First-principles data

transition-state theory with Eckart tunneling on ωB97M-V//ωB97X-D3(BJ) run on Ta(CH₃)₃Cl₂ + Si₂H₆ → TaH(CH₃)₂Cl₂ + CH₃SiH₂SiH₃ (gas-phase ligand exchange) (remark: not checked against measurements) finished: log10 of the rate constant in cm³ molecule⁻¹ s⁻¹ (100 °C, high-pressure limit) = -31.7, log10 of the rate constant in cm³ molecule⁻¹ s⁻¹ (200 °C, high-pressure limit) = -28.2, log10 of the rate constant in cm³ molecule⁻¹ s⁻¹ (300 °C, high-pressure limit) = -25.9, log10 of the rate constant in cm³ molecule⁻¹ s⁻¹ (400 °C, high-pressure limit) = -24.3
transition-state theory on optB88-vdW//r2SCAN+rVV10 run on bare TiN(100), (2,4-dimethylpentadienyl)(ethylcyclopentadienyl)ruthenium adsorbed on a full inhibitor layer of butylphosphonic acid (bound by BuPO3H2 → PC4H10O3* + ½ H2; 5.6 per nm²), less one molecule per cell,, 1.78 nm² cell, gas at 10 Pa (remark: not checked against measurements; with estimated vibrations) finished: log10 of the equilibrium fractional coverage by the intact molecule, ignoring reactions (250 °C) = -6.9
HSE06 on r2SCAN geometries run on amorphous In-Zn oxide (In:Zn = 1:2), O vacancy (charge +1; the missing O was bonded to 4 In; nearest metals In at 1.9 Å, In at 2.0 Å, In at 2.5 Å, Zn at 2.9 Å and In at 3.0 Å) (remark: not checked against measurements; a learned potential made the glass; it may ionize in a larger cell; this form is never the stable one in HSE06) finished: standard deviation of the whole ESR pattern from In, Ga and H hyperfine splittings = 300.2 mT, standard deviation of the whole ESR pattern from In, Ga and H hyperfine splittings (without the nucleus that adds most) = 79.1 mT, participation ratio of the spin (as a share of a cell of about 160 atoms) = 0.054
transition-state theory on HSE06-D3(BJ)//r2SCAN+rVV10 run on a-Si₂N₂O (NH₂: 1.7 nm⁻², OH: 3.4 nm⁻², NH: 3.4 nm⁻²), reaction O-[C3H9Si]* + MoO2Cl2 → O-MoOCl2(O[C3H9Si])* at a full inhibitor layer of (dimethylamino)trimethylsilane (bound by SiMe3(NMe2) + H* → SiC3H9* + C2H7N; 2.5 per nm²), less one molecule per cell,, 1.18 nm² slab cell, gas phase at 10 Pa (remark: not checked against measurements; an unconfirmed saddle; its edge-sharing tetrahedra may be unusually reactive; one patch of a glass that a learned potential made; the product can fall back, so it assumes a further step that takes 1 s; the slab has a lower form; with estimated vibrations) finished: log10 of the net rate per site in s⁻¹, ignoring competing reactions (250 °C) = -12.4, log10 of the net rate per site in s⁻¹, ignoring competing reactions (400 °C) = -11.8, log10 of the net rate per site in s⁻¹, ignoring competing reactions (550 °C) = -12.3
r²SCAN run on InGaZnO₄ quenched into the amorphous state at 3 K ps⁻¹, O atom (neighbours Ga at 1.89 Å (which has 4 O), Zn at 1.96 Å (4 O), Zn at 2.02 Å (4 O), Ga at 2.09 Å (3 O); 3.23 Å from the defect) at an O vacancy holding one H (charge -1; as H on metal; the missing O was bonded to 2 Ga and 1 Zn; nearest metals Ga at 1.6 Å, Zn at 1.7 Å, Ga at 2.1 Å, Ga at 3.1 Å and Zn at 3.5 Å) (remark: not checked against measurements; a learned potential made the glass; it may ionize in a larger cell; metals trap two of the electrons, and in HSE06 such forms are almost never as stable as charge +1; without the cell's charged background, about 0.2 eV higher per unit of positive charge; with the core hole its sign may differ) finished: initial-state O 1s binding-energy shift (relative to its element's mean in the defect-free film) = 0.53 eV, initial-state O 1s binding-energy shift (relative to the same atom without the defect) = -0.40 eV
optB88-vdW//rev-vdW-DF2 run on dinickel silicide (space group Pnma), (011) slab, outer planes as cut: Ni2/Ni2/Ni2/Ni2 at depths of 0.0/0.9/1.2/2.0 Å, axes: 5.0 × 3.7 × 7.0 Å (remark: not checked against measurements) finished: work function = 4.62 eV; vs observed: Ni2Si (Pnma): work function = 4.94 eV
HSE06 ΔSCF on r2SCAN+rVV10 geometries run on clean AlN(101̄0) slab, surface Al atom (bonded to 3 N, and to N of the adsorbate; 0.1 Å above the adsorbate-free surface's top heavy atom) beside intact adsorbed SiMe3(NMe2), at a coverage of 1.08/nm² (remark: its lab check passed, but had no case like this; its calibration, in a metal, may not carry over; at best metastable, as a reacted form is lower) finished: core-level Al 2p3/2 binding energy (from the vacuum level of the adsorbate-free surface, calibrated to one measured line) = 77.85 eV
HSE06 run on alpha-aluminum(III) oxide, ruthenium replacing aluminum (Ru(Al)), overall spin moment 0 μB when the defect charge is -1, 1 μB when it is -2 (remark: one charge is never the lowest (negative U); such barriers missed their lab check, and real ones can be far lower) finished: classical capture barrier from the configuration-coordinate curves (electron capture at charge -1) = 0.30 eV
rev-vdW-DF2 run on the reaction CFO* → CF* + O* on Mo(110) (remark: this method missed its lab check) finished: activation barrier from the adsorbed reactant = 0.33 eV
TASK run on δ-Al₃Ni₂ (remark: not checked against measurements) finished: Fermi surface area summed over both spins = 20.8 Å⁻², mean Fermi velocity = 8.90 ×10⁵ m/s, density of states at the Fermi level = 0.209 states/(eV atom)
GGA-PBEsol run on β-Si3N4(0001) with 6.0 NH2 and 6.0 NH per nm², band of the bend of NH bonded to two Si (the 2nd highest in wavenumber of 4 such; one mode per cell) at the reacting site before the step N-HfCl3* + NH3 → N-HfCl2(NH2)* + HCl (earlier: HfCl4 binds at N-H and loses Cl as HCl), 1.5 nm² cell (remark: such values missed their lab check in r2SCAN+rVV10) finished: harmonic wavenumber = 1120 cm-1
transition-state theory on ωB97M-V//PBE0-D3(BJ) run on gas-phase reaction Ru(acac)2(CO)2 + NH3 → Ru(NH2)(acac)(CO)2 + Hacac, acac: acetylacetonato (remark: not checked against measurements; the saddle lies below the separated products; a lower saddle may have been missed; the barrier from the reactants' complex may be much higher) finished: log10 of the rate per molecule in s⁻¹ under 100 Pa of the co-reactant (200 °C) = -8.2, log10 of the rate per molecule in s⁻¹ under 100 Pa of the co-reactant (300 °C) = -6.3, log10 of the rate per molecule in s⁻¹ under 100 Pa of the co-reactant (400 °C) = -5.0